| Crystal | Symmetry | Case | Theory | Remark | Result |
|---|---|---|---|---|---|
| PdAu₃Cu₂In₃ | #189 | (10-10) slab, 13.2 Å thin film | HSE | doubtful: it includes the strain energy of another functional's geometry | surface formation energy 1.0 J/m² |
| MoNi2Si3 | Pmc21 | - | BLYP | - | density of states within about 0.4 eV of the Fermi energy 0.313 states/eV per atom |
| Fe₁₁Si₅ | #221 | Fe-site Ni (next to 3 Fe and 5 Si), on 1 of 22 sublattice sites | MACE-MPA-0 (machine-learned potential) | - | substitution energy E_sub 0.0 eV |
| MgZnGa | #12 | (001) slab, 14.8 Å thin film | HSE | - | computed E_g 0.0 eV |
| A15 Nb₃Ge | - | Nb-site Gd, on 1 of 24 sublattice sites | SevenNet-0 (machine-learned potential) | - | substitution energy E_sub 0.8 eV |
| SrCaHgP₂ | #36 | (110) slab, 12.3 Å thin film | sX-LDA | - | computed E_g 1.0 eV |
| SnZrBr₆ | #12 | - | HSE06+D3(BJ) | - | computed max. energy gap near E_F 2.533 eV; computed gap between the highest occupied and lowest unoccupied levels 2.533 eV |
| PtCu2 | P-3m1 | (10-10) surface, 4.6 Å film | TM | - | computed E_g 0.0 eV |